Simulation summary

- tetragonal CrPt<sub>9</sub>Zn<sub>2</sub> in #123: DFT-r2SCAN bulk modulus B 235 GPa
- rhombohedral BaAg<sub>3</sub>F<sub>12</sub> in #167: DFT-r2SCAN density of states at the Fermi level 0.60 per eV per atom
- tetragonal Au<sub>2</sub>SiTe<sub>4</sub> in #121: r2SCAN+rVV10 bulk modulus B 39 GPa
- tetragonal NbPtGa<sub>2</sub> in #123: DFT-r2SCAN bulk modulus B 177 GPa